Crystal & Method & Remark & Rate per path of hopping along the step's foot (25 °C) [s⁻¹] & Rate per path of hopping along the step's foot (100 °C) [s⁻¹] & Rate per path of hopping along the step's foot (250 °C) [s⁻¹] & Rate per path of hopping along the step's foot (400 °C) [s⁻¹] \\
\hline
a single Al adatom at an A step (with a square microfacet), with Mg in every second site of its edge, of Al(111) & transition-state theory on r²SCAN+rVV10 & this method missed its lab check on barriers; the adatom is metastable, as it's lower once it enters or rearranges the surface; the added element's arrangement is assumed; the prefactor is assumed, and may be tenfold off & 9.3e+06 & 1.2e+08 & 2.4e+09 & 1.2e+10 \\